Calculated properties

Ba$_3$Ag$_2$Sn$_2$ [#12], (0 1 0) surface plane, thickness t = 7.4 Å by GGA-PBEsol → DOS within ~0.2 eV of E$_F$ 0.675 states/eV per atom